First-principles data

Compound	Symmetry	System	Theory	Remark	Result
monoclinic ZrO2	P21/c	C on O's site next to Si on Zr's site, in its lowest form at each charge	HSE06	the supercell may bias an open shell's anisotropy; not checked against measurements	ΔE_form at ε_vol = -1.5% (hydrostatic), q = +3, E_F at VBM 8 meV; ΔE_form at ε_vol = +1.5% (hydrostatic), q = +3, E_F at VBM -54 meV; formation enthalpy change of the defect in charge state +3 with -2% equibiaxial strain in the (001) plane, Fermi energy at the valence-band edge -129 meV; formation enthalpy change of the defect in charge state +3 with +2% equibiaxial strain in the (001) plane, Fermi energy at the valence-band edge -155 meV; strain-induced shift in formation energy for charge state q = +3 with E_F at the valence band maximum, uniaxial stress along [100], ε = -1% 22 meV; strain-induced shift in formation energy for charge state q = +3 with E_F at the valence band maximum, uniaxial stress along [100], ε = +1% -35 meV
clean α-Al2O3(1-102) surface	-	ordered monolayer of the alcohol C8H18O (R-OH → RO* + H*, R = octyl, H* on a surface anion), 4.11 molecules per nm², 1 per cell	rev-vdW-DF2	not checked against measurements	average reaction energy per adsorbate (uncoated surface and gas as reference, negative = favourable) -2.42 eV; monolayer formation energy per unit area from the uncoated surface and the gas (negative if favourable) -10.0 eV/nm²
(0001) surface of β-Si3N4 bearing 6.0 NH2 and 6.0 NH per square nanometer	-	band of the skeletal bend at C bonded to three C and Ru (mixed with the C-C stretch of CH2 bonded to two C; antisymmetric Ru-C stretch of CH bonded to two C and Ru; the lower in wavenumber of 2 such; one mode per cell) at the reacting site after the step N-H* + Ru(EtCp)(dmpd) → N-Ru(EtCp)* + Hdmpd (dmpd = 2,4-dimethylpentadienyl), 1.5 nm² cell	rev-vdW-DF2	such values missed their lab check in r2SCAN+rVV10; the product may have lower forms	harmonic normal-mode frequency 580 1/cm
the gas-phase ion-pair formation e⁻ + Y(NH2)(NMe2)2 → Y(NMe2)2⁺ + NH2⁻ + e⁻	-	-	CCSD(T)//ωB97X-D3(BJ)	not checked against measurements	E_th (thermochemical, 0 K) 8.65 eV
near-interfacial Cu_i defect in a SiO2/Si3N4 stack	-	0.5 Å into the amorphous SiO2 from interface 2, bonded to 2 N + 2 O at charge +2, bonded to 1 N + 1 O + 2 Si at charge -1	HSE06	one site in one model	net spin moment of the cell at charge 0 1 μ_B; nearest-neighbor distance of the Cu atom, to O, charge state 0 1.956 Å; IAO partial charge on Cu (charge state 0) 0.81 e; peak single-atom spin from Hirshfeld population analysis, on Cu, in the 0 charge state 0.35 μ_B
gallium zinc oxide (amorphous, 1 Ga per 5 Zn)	-	Ga atom (bonded to 4 O; 3.09 Å from the defect) at interstitial H (charge -1; as H on metal; nearest metals Zn at 1.6 Å, Ga at 1.7 Å, Ga at 3.1 Å, Zn at 3.2 Å and Zn at 3.4 Å)	HSE06 on r²SCAN geometries	such values missed their lab check; a learned potential made the glass; usually not the lowest form at this charge	⁷¹Ga quadrupolar coupling constant C_Q 25.1 MHz
the reaction CH2NH2* → CH2NH* + H* on Al/Cu-terminated θ-CuAl2(101)	-	-	r²SCAN+rVV10//rev-vdW-DF2	the same calculation in rev-vdW-DF2 missed its lab check	transition-state energy relative to the adsorbed reactant 1.18 eV
amorphous SiO2 slab bearing 4.1 OH per square nanometer of surface	-	those unreacted O-H bonds that were held in place (3 per cell) around the step O-H* + O-Hf(OMe)3* → (O)2Hf(OMe)2* + MeOH (earlier: Hf(OMe)4 monomer binds at O-H and loses OMe as MeOH), 1.5 nm² cell	finite-field PBEsol	not checked against measurements; one small patch, and a learned potential made the glass; the product may have lower forms; each bond is taken as a local mode	post-reaction IR intensity summed over their stretching modes, with the field perpendicular to the surface 317 km/mol